DFT results

La/W-codoped ZrO2 in the antipolar Pbca phase, 12.5 cation% La and 6.25 cation% W, fully relaxed Zr26La4W2O64 supercell, one special quasi-random structure / r2SCAN+rVV10 / mean Bader charge of La: 2.16 e / mean Bader charge of Zr: 2.68 e / mean Bader charge of W: 3.11 e / mean Bader charge of O: -1.32 e
a-SiO2, 2.1 –OSiMe3 + 2.1 –OH per nm², one impact of a neutral 50 eV Ar atom, θ = 0°, aim point 0.1 Å from the topmost Si atom, impact parameters 1.55 Å to H at 1.8 Å above the top and 1.67 Å to H at 1.9 Å above the top, T = 0 K, depth positive below the host's topmost atom and negative above / r2SCAN molecular dynamics (remark: the total energy wasn't well conserved; one trajectory, not a mean; a learned potential made the glass) / gain in potential energy (at 24.6 fs): 24.72 eV / gain in potential energy (at 51.1 fs): 17.73 eV / gain in potential energy (at 74.4 fs): 25.33 eV / gain in potential energy (at 114.7 fs): 29.76 eV / gain in potential energy (at 317.2 fs): 18.92 eV
fluorinated anatase TiO2(001), with 4.7 terminal F per nm², recoil ejection of TiF from the surface, E_recoil = 15.42 eV applied to TiF as a whole along the outward surface normal, 4 Ti-O surface bonds, Ti 1.45 Å below the topmost atom, 1.28 nm² cell, 0 K, single trajectory, desorbing fragment = kicked atoms and any ligands dragged along, minus those lost / r2SCAN molecular dynamics / greatest force pulling the departing fragment back: 6.92 eV/Å / rise of the departing fragment at the greatest force: 1.68 Å
substitutional Al at the Si site near the interface between SiO2 and the polar faces of 4H-SiC, 0.6 Å inside 4H-SiC from interface 1, SiO2/4H-SiC on the (0001) Si face / TASK (remark: one site in one model; the same calculation in HSE06 missed its lab check) / transition level above valence band of 4H-SiC (0/-1): 0.05 eV
slab model of the orthorhombic Pca21 HfO2 (100) surface (free-standing, 6 cation layers), polar axis [001], bare (1×2) slab, 2 Nd on Hf sites and 1 oxygen vacancy per 51 Å², dopants in the 2nd cation layer / PBEsol on r2SCAN+rVV10 geometries (remark: not checked against measurements; the doped film is only metastable) / solution energy (taking up hexagonal Nd2O3 and giving off monoclinic HfO2): 0.555 eV per Nd / change on doping in the vacuum-level step (face near the dopants minus far face): -0.90 eV
gas-phase ligand exchange NbH3Cp2 + Al(CH3)3 → NbH3(CH3)Cp + Al(CH3)2Cp / PW6B95-D3(BJ)//ωB97X-D3(BJ) (remark: not checked against measurements; one step's saddle wasn't found in DFT) / transition-state enthalpy at 298 K (relative to the separated reactants, singlet path, step 1 of 2): 135.4 kJ/mol
Ni3Si (nickel silicide) (space group Pm-3m, no. 221), L12-ordered, fully relaxed [110] tensile test / r²SCAN (remark: this method missed its lab check; in r2SCAN an instability sets in before the peak) / ideal tensile strength (first peak of the true stress): 15.5 GPa / ratio of the ideal strength to the Young's modulus: 0.048
4H-SiC(11-20) + 14.9 HF/nm² (adsorbed on the bare surface), 1.07 nm² surface cell / r2SCAN+rVV10 (remark: a rebuilt layer, which a real surface needn't reach) / mean Bader charge (added F bonded to 1 Si): -0.87 e / mean F-Si bond length (added F bonded to 1 Si): 1.597 Å